DFT results

Q: What does r²SCAN give for ScK₃H₂F₄ (C2/m)?
A: The E_form is -2.50 eV per atom.

Q: What does r²SCAN give for LiInF3 (P-1) (remark: doubtful: it includes the strain energy of another functional's geometry)?
A: The E_form is -2.75 eV per atom.

Q: What does r²SCAN give for CoFe₆ (R3̄) (remark: doubtful: it includes the strain energy of another functional's geometry)?
A: The E_form is -0.04 eV per atom.

Task: estimate the LDA result for TaWSi4 (P4/mmm) (remark: doubtful: it includes the strain energy of another functional's geometry).
Answer: E_form -0.46 eV per atom

Q: What does SCAN give for weberite-type TaY₃O₇ (C222₁) (remark: doubtful: it includes the strain energy of another functional's geometry)?
A: The E_form is -3.79 eV per atom.

Task: estimate the PET-OMat-S (machine-learned potential) result for RhIr₂La₄ (C2/m).
Answer: E_form -0.69 eV per atom

Q: What does PET-OMAD-S (machine-learned potential) give for Ga2PSb (Pmn21)?
A: The E_form is -0.21 eV per atom.

Q: What does r²SCAN give for Eu2ZnCu3Ga4 (Cm)?
A: The E_form is -0.41 eV per atom.

Q: What does r2SCAN+D3(BJ) give for SnZnS₃ (R3̄)?
A: The E_form is -0.65 eV per atom.

Task: estimate the r²SCAN result for YSc2Hf3Ir6 (Immm).
Answer: E_form -1.00 eV per atom

Q: What does PET-MAD-S 1.6 (machine-learned potential) give for InCuSTe (Cc)?
A: The E_form is -0.49 eV per atom.

Task: estimate the r2SCAN+D3(BJ) result for a sheet of Zr2S3Se (Pmn21) (1 layer).
Answer: E_form -1.72 eV per atom

Q: What does PET-OMAD-S (machine-learned potential) give for Zr₂Hf₆Ti (Amm2)?
A: The E_form is 0.04 eV per atom.

Q: What does r2SCAN+D3(BJ) give for ZnYPS (R3̄m)?
A: The E_form is -1.41 eV per atom.

Q: What does GGA-PBEsol give for ZnCuPt₂Sc₄ (R3̄m)?
A: The E_form is -0.81 eV per atom.

Task: estimate the PET-OMat-S (machine-learned potential) result for Sn₄Pb₄Se₂TeS₅ (Pm).
Answer: E_form -0.46 eV per atom

Q: What does rVV10 give for a 2D sheet of Ga₂RaBr₆ (R3) (1L)?
A: The E_form is -1.39 eV per atom.

Q: What does LDA give for SnCu₂TeS₂ (Cc) (remark: doubtful: it includes the strain energy of another functional's geometry)?
A: The E_form is -0.26 eV per atom.

Q: What does PET-MAD-S 1.6 (machine-learned potential) give for InPt₂Ba₂ (C2/c)?
A: The E_form is -0.87 eV per atom.

Task: estimate the SevenNet-0 (machine-learned potential) result for Bi₂SnBa₂ (Immm).
Answer: E_form -0.82 eV per atom

Task: estimate the HSE06+D3(BJ) result for MoNbS₂Se₂ (Cm) (remark: doubtful: it includes the strain energy of another functional's geometry).
Answer: E_form -0.99 eV per atom

Q: What does PET-MAD-S 1.6 (machine-learned potential) give for Ga₂InPtLa (P4/nmm)?
A: The E_form is -0.87 eV per atom.

Q: What does PET-OMat-S (machine-learned potential) give for Sn₂AgCu₅Sb₂ (Pm)?
A: The E_form is 0.06 eV per atom.

Task: estimate the MACE-MPA-0 (machine-learned potential) result for Zr3TiMoC4 (Cm).
Answer: E_form -0.68 eV per atom